Calculated properties

The (0001) surface plane of BCl2KO3Zn2 [R32] was studied in r2SCAN, where its ionization energy equals 6.86 eV.

Within r2SCAN, GeO [P212121] is found to have a shear modulus of 19 GPa and a Young's modulus of 47 GPa.

NiWO4 [P2/c] was studied in r2SCAN+U, with HSE06's ε∞, where its highest vibration at Γ, with the longitudinal shift equals 902 cm⁻¹ and its static birefringence equals 1.03.

Within r2SCAN+rVV10, K2Ni3Se4 [Fddd] is found to have a formation energy of -0.73 eV per atom.

CuAlSnS4 [Imma] was studied in r2SCAN+rVV10, where its shear modulus equals 45 GPa and its Young's modulus equals 116 GPa.

Within HSE06, beta-yttrium fluoride (temperature: 300) is found to have a lattice thermal conductivity in its best direction at 300 K by the Boltzmann equation in HSE06 of 4.94 W/(m K), a mean lattice thermal conductivity with one isotope of each element at 300 K by the Boltzmann equation in HSE06 of 4.02 W/(m K), a share of the heat-carrying phonons' scattering that is by four-phonon collisions at 300 K by the Boltzmann equation in HSE06 of 6.9 %, a free path beyond which half of the heat is carried at 300 K by the Boltzmann equation in HSE06 of 13.4 nm, a lattice thermal conductivity along a at 300 K by the Boltzmann equation in HSE06 of 4.94 W/(m K) and a lattice thermal conductivity along b at 300 K by the Boltzmann equation in HSE06 of 4.25 W/(m K).

Pt2Sr [Fd-3m] was studied in G0W0@r2SCAN, where its lifetime of electrons at 2 eV by G0W0 equals 6.5 fs, its inelastic mean free path of electrons at 2 eV by G0W0 equals 3.5 nm, its inelastic mean free path of electrons at 5 eV by G0W0 equals 1.3 nm, its lifetime of holes at 2 eV by G0W0 equals 7.0 fs and its inelastic mean free path of holes at 2 eV by G0W0 equals 1.9 nm.

Within G0W0@r2SCAN, with spin-orbit coupling where it matters, averaged at 300 K, over all directions, LaOPZn [P4/nmm] (start: r²SCAN, carriers: electrons) is found to have a mean electron mass by G0W0 of 0.25 mₑ.